Within CCSD(T)//ωB97X-D3(BJ), the gas-phase dissociative electron attachment e⁻ + ZnEtI → ZnI + C2H5⁻ (remark: not checked against measurements) is found to have a thermochemical reaction threshold ΔE(0 K) of 3.17 eV. Within ωB97M-V//ωB97X-D3(BJ), dissociative electron attachment to gas-phase C4H2 yielding CHCCC⁻ + H (parent molecule: butadiyne) (remark: not checked against measurements) is found to have a thermochemical reaction threshold ΔE(0 K) of 2.07 eV. dissociative ionization of gas-phase AlFBr2 by electron impact to give AlBr2⁺ + F + 2e⁻ was studied in B2GP-PLYP-D3(BJ)//ωB97X-D3(BJ) (remark: not checked against measurements), where its thermochemical reaction threshold ΔE(0 K) equals 14.00 eV. Within CCSD(T)//ωB97X-D3(BJ), the dipolar dissociation (DD) channel e⁻ + SnF(NH2) → [NH2]⁻ + [SnF]⁺ + e⁻ (gas phase) (remark: not checked against measurements) is found to have a thermochemical reaction threshold ΔE(0 K) of 9.88 eV. the reaction SiCl3Br(g) + e⁻ → SiCl2Br(g) + Cl⁻(g) was studied in B2GP-PLYP-D3(BJ)//ωB97X-D3(BJ) (remark: not checked against measurements), where its thermochemical reaction threshold ΔE(0 K) equals 1.02 eV. the gas-phase dissociative electron attachment e⁻ + Sn(CH2tBu)Cl3 → SnCl3⁻ + CH2tBu was studied in PBE0-D3(BJ)//ωB97X-D3(BJ) (remark: not checked against measurements), where its thermochemical reaction threshold ΔE(0 K) equals -1.21 eV. Within PBE0-D3(BJ)//ωB97X-D3(BJ), the gas-phase dissociative ionization e⁻ + NiCp2 → NiCp⁺ + Cp + 2 e⁻ (remark: not checked against measurements) is found to have a thermochemical reaction threshold ΔE(0 K) of 10.25 eV. Within r²SCAN-D4//ωB97X-D3(BJ), the gas-phase dissociative ionization e⁻ + BCl3(thf) → BCl3⁺ + THF + 2 e⁻ (thf: tetrahydrofuran) (remark: not checked against measurements) is found to have a thermochemical reaction threshold ΔE(0 K) of 11.82 eV. the reaction COF2(g) + e⁻ → FCO(g) + F⁻(g) was studied in PBE0-D3(BJ)//ωB97X-D3(BJ) (remark: not checked against measurements), where its thermochemical reaction threshold ΔE(0 K) equals 1.94 eV. Within CCSD(T)//ωB97X-D3(BJ), the gas-phase ion-pair formation e⁻ + Sb(OMe)3 → Sb(OMe)2⁺ + OCH3⁻ + e⁻ (remark: not checked against measurements) is found to have a thermochemical reaction threshold ΔE(0 K) of 8.77 eV. the gas-phase dissociative electron attachment e⁻ + InMe2(OH2) → InMe(OH2)⁻ (as loosely held pieces) + CH3 was studied in PBE0-D3(BJ)//ωB97X-D3(BJ) (remark: not checked against measurements), where its thermochemical reaction threshold ΔE(0 K) equals 0.82 eV. Within r²SCAN-D4//ωB97X-D3(BJ), the dissociative (e,2e) ionization of gas-phase HfF4(NH3) to NH3⁺ and neutral HfF4 (remark: not checked against measurements) is found to have a thermochemical reaction threshold ΔE(0 K) of 10.94 eV. the gas-phase ion-pair formation e⁻ + In(NCO) → In⁺ + NCO⁻ + e⁻ was studied in CCSD(T)//ωB97X-D3(BJ) (remark: not checked against measurements), where its thermochemical reaction threshold ΔE(0 K) equals 6.37 eV. the gas-phase ion-pair formation e⁻ + Zn(OH)(Me-amd) → Zn(Me-amd)⁺ + OH⁻ + e⁻ (Me-amd: N,N'-dimethylacetamidinato) was studied in r²SCAN-D4//ωB97X-D3(BJ) (remark: not checked against measurements), where its thermochemical reaction threshold ΔE(0 K) equals 9.16 eV. Within r²SCAN-D4//ωB97X-D3(BJ), the gas-phase ion-pair formation e⁻ + ReI3 → ReI2⁺ + I⁻ + e⁻ (remark: not checked against measurements) is found to have a thermochemical reaction threshold ΔE(0 K) of 7.50 eV. the polar dissociation of an isolated IrF2(NH2) molecule to IrF2⁻ and NH2⁺ by electron impact was studied in CCSD(T)//ωB97X-D3(BJ) (remark: not checked against measurements), where its thermochemical reaction threshold ΔE(0 K) equals 11.05 eV. the gas-phase dissociative electron attachment e⁻ + Ru(allyl)(CO)2 → Ru(allyl)(CO)⁻ + CO was studied in r²SCAN-D4//ωB97X-D3(BJ) (remark: not checked against measurements; a ground state's spin is unsure), where its thermochemical reaction threshold ΔE(0 K) equals 1.23 eV. Within CCSD(T)//ωB97X-D3(BJ), the gas-phase DEA channel TiO(OH) + e⁻ → TiO + OH⁻ (remark: not checked against measurements; some of this molecule's thresholds have a large triples correction) is found to have a thermochemical reaction threshold ΔE(0 K) of 2.92 eV. Within r²SCAN-D4//ωB97X-D3(BJ), the gas-phase dissociative electron attachment e⁻ + SiCl2BrI → SiCl2Br + I⁻ (remark: not checked against measurements) is found to have a thermochemical reaction threshold ΔE(0 K) of -0.09 eV. dissociative ionization of gas-phase AlCl(NH2)2 by electron impact to give Al(NH2)2⁺ + Cl + 2e⁻ was studied in r²SCAN-D4//ωB97X-D3(BJ) (remark: not checked against measurements), where its thermochemical reaction threshold ΔE(0 K) equals 11.93 eV. the dissociative (e,2e) ionization of gas-phase Co(CO)2(NO)(PH3) to NO⁺ and neutral Co(CO)2(PH3) was studied in PBE0-D3(BJ)//ωB97X-D3(BJ) (remark: not checked against measurements), where its thermochemical reaction threshold ΔE(0 K) equals 11.53 eV. the gas-phase dissociative ionization e⁻ + GaCl(NMe3) → GaCl + NMe3⁺ + 2 e⁻ was studied in B2GP-PLYP-D3(BJ)//ωB97X-D3(BJ) (remark: not checked against measurements), where its thermochemical reaction threshold ΔE(0 K) equals 8.34 eV. Within ωB97M-V//ωB97X-D3(BJ), the GeH2(SH) + H⁺ + 2e⁻ channel in the electron ionization of gas-phase GeH3(SH) (remark: not checked against measurements) is found to have a thermochemical reaction threshold ΔE(0 K) of 16.86 eV. Within B2GP-PLYP-D3(BJ)//ωB97X-D3(BJ), the reaction AlH2(AsH3)(g) + e⁻ → AlH(AsH3)⁻(g, rearranged) + H(g) (remark: not checked against measurements) is found to have a thermochemical reaction threshold ΔE(0 K) of 0.15 eV.